{"compound": "Li2Pd", "space_group": "I4/mmm", "method": "GGA-PBEsol", "formation energy per atom [eV per atom]": -0.3}
{"compound": "sodium nickel rhodium germanide Na2NiRhGe2", "space_group": "P-4m2", "method": "GGA-PBEsol", "average volume per atom [Å³ per atom]": 18}
{"compound": "lithium calcium yttrium nitride LiCaYN2", "space_group": "P3m1", "method": "r2SCAN+rVV10", "total magnetic moment per atom [Bohr magnetons per atom]": 0.0}
{"compound": "IrSBr", "space_group": "Pmmn", "method": "HSE", "calculated band gap E_g [eV]": 1.1}
{"compound": "Nd4Ti4O9Se5", "space_group": "P4/mmm", "method": "HSE", "remark": "4f levels left out", "calculated direct gap E_g^dir [eV]": 1.28}
{"compound": "cobaltite (cobalt arsenic sulfide)", "system": "temperature: 300", "method": "r²SCAN", "τ_4ph⁻¹/τ_tot⁻¹ for heat-carrying modes (r2SCAN-BTE, T = 300 K) [%]": 3, "Λ at κ_cum/κ_L = 0.5 (r2SCAN phonon BTE, 300 K) [nm]": 79.3}
{"compound": "BaAl2Ge2O8", "space_group": "P-31c", "method": "r²SCAN", "formation energy per atom [eV per atom]": -2.7}
{"compound": "CaNbOCl5", "space_group": "P1", "method": "r2SCAN+rVV10", "average volume per atom [Å³ per atom]": 24}
{"compound": "Zr3In4 intermetallic", "space_group": "P4/mbm", "method": "r²SCAN", "average volume per atom [Å³ per atom]": 24}
{"compound": "švenekite (monocalcium arsenate)", "method": "r²SCAN", "mass density [g/cm^3]": 3.28, "energy above the convex hull of competing phases [meV/atom]": 23, "cohesive energy E_c [eV per atom]": 4.22}
{"compound": "GaTeCl", "space_group": "Pca21", "observed": "GaTeCl (phase not stated): density = 4.17 g/cm³", "method": "r2SCAN+D4", "mass density [g/cm^3]": 4.21, "energy above the convex hull of competing phases [meV/atom]": 21}
{"compound": "Rb2KLuF6", "space_group": "P21/c", "method": "r²SCAN", "formation energy per atom [eV per atom]": -3.6}